With r²SCAN+rVV10, we obtain for a loss peak (mostly the Si-H stretch of SiH bonded to three Si) in the infrared difference spectrum (after less before, reacting groups only, field normal to the surface, 20 cm-1 line width) of the step SbH3(g) → SbH2* + H* (at two bonded surface atoms (bare Si and bare Si)) on otherwise H-terminated Si(110) (computational cell 1.3 nm² in area) (remark: the product may have lower forms) a harmonic frequency of 2161 cm⁻¹. Calculations on a carbon interstitial in monoclinic Ga2O3 (charge +2, C1 symmetry, local vibrational mode: the highest of 3, mainly a stretch of O-C) with RPBE at r²SCAN's lattice (remark: its lab check passed, but had no case like this) yield a harmonic vibrational frequency of 1459 cm⁻¹. Calculations on a gain peak (mostly the bend of OH bonded to two Hf) in the infrared difference spectrum (after less before, reacting groups only, field normal to the surface, 20 cm-1 line width) of the step O-H* + O-HfCl3* → (O)2HfCl2* + HCl (earlier: HfCl4 binds at O-H and loses Cl as HCl) on hydroxylated monoclinic HfO2(-111) with terminal and bridging OH densities of 2.3 and 2.3 nm⁻² respectively (computational cell 1.3 nm² in area) with r²SCAN+rVV10 (remark: such values missed their lab check in r2SCAN+rVV10; the product may have lower forms) yield a harmonic frequency of 1073 cm⁻¹. With rev-vdW-DF2, we obtain for the band of the torsion of OH bonded to Ge (the lower in wavenumber of 2 such; one mode per cell) at the reacting site after the step O-H* + Hf(NEtMe)4 → O-Hf(NEtMe)3* + HNEtMe on Ge(100)-(2×1), with one OH and one H on each dimer, and every OH on the same side of the row (1.3 nm² cell) (remark: the product may have lower forms) a harmonic frequency of 347 cm⁻¹. With r²SCAN, we obtain for C on O's site next to Ga on Al's site in alpha-Al2O3 in R-3c (charge -2, C1 symmetry, local vibrational mode: the highest of 2) (remark: its lab check passed, but had no case like this; the structure may be metastable in r2SCAN) a harmonic vibrational frequency of 1009 cm⁻¹ and an ω_harm (¹²C → ¹³C at the defect's C) of 976 cm⁻¹. Calculations on a boron-on-silicon substitution paired with a copper interstitial in quartz (SiO2) in P3_221 (charge +1, C1 symmetry, local vibrational mode: the 3rd highest of 3, in a phonon gap) with r²SCAN (remark: its lab check passed, but had no case like this) yield a harmonic vibrational frequency of 939 cm⁻¹ and a harmonic wavenumber ν̃ after ¹¹B → ¹⁰B isotope substitution of the defect boron atom of 946 cm⁻¹. With PBEsol, we obtain for a hydrogen interstitial in 2H-WS2 (2H polytype, at the measured lattice, charge -1, Cs symmetry, local vibrational mode: the highest of 4, mainly a stretch of S-H) (remark: rough, as the stretch pulls hard on its neighbours) a harmonic vibrational frequency of 1120 cm⁻¹. Calculations on gaseous MgI2⁻ (doublet, anion of: magnesium diiodide) with ωB97X-D3(BJ) yield a mode 1 harmonic frequency (3 modes sorted low to high) of 52 cm⁻¹, a mode 2 harmonic frequency (3 modes sorted low to high) of 231 cm⁻¹ and a mode 3 harmonic frequency (3 modes sorted low to high) of 302 cm⁻¹. With rev-vdW-DF2, we obtain for the band of the N-H stretch of hydrogen-bonded NH3 bonded to Al (the higher in wavenumber of 2 such; 3 modes per cell) on AlN(0001) with a full mixed monolayer on the first-layer Al atoms (75% NH2, 25% NH3) (computational cell 1.0 nm² in area) (remark: the slab has an unscreened polarization field) an intensity-weighted band center in the harmonic approximation of 3106 cm⁻¹. With ωB97X-D3(BJ), we obtain for gaseous GaHFCl⁺ (doublet, cation of: chlorofluorohydridogallium) a mode 1 harmonic frequency (6 modes sorted low to high) of 100 cm⁻¹, a mode 2 harmonic frequency (6 modes sorted low to high) of 223 cm⁻¹, a mode 3 harmonic frequency (6 modes sorted low to high) of 470 cm⁻¹, a mode 4 harmonic frequency (6 modes sorted low to high) of 522 cm⁻¹, a mode 5 harmonic frequency (6 modes sorted low to high) of 777 cm⁻¹ and a mode 6 harmonic frequency (6 modes sorted low to high) of 2198 cm⁻¹. Calculations on the band of the N-H stretch of weakly hydrogen-bonded NH bonded to two Si (one mode per cell) at the reacting site after the step N-MoF5* + N2H4 → N-MoF4(NHNH2)* + HF (earlier: MoF6 binds at N-H and loses F as HF; one surface proton had also moved) on β-Si3N4(0001) with 6.0 NH2 and 6.0 NH per nm² (1.5 nm² cell) with r²SCAN+rVV10 (remark: such values missed their lab check in r2SCAN+rVV10; the product may have lower forms) yield a harmonic frequency of 3452 cm⁻¹ and a harmonic frequency with H replaced by D of 2523 cm⁻¹. With rev-vdW-DF2, we obtain for the band of the bend of OH bonded to two Zr (the lower in wavenumber of 2 such; 3 modes per cell) on hydroxylated monoclinic ZrO2(-111), with 4.5 bridging OH per nm² (1.3 nm² cell) (remark: such values missed their lab check in r2SCAN+rVV10) an intensity-weighted band center in the harmonic approximation of 700 cm⁻¹.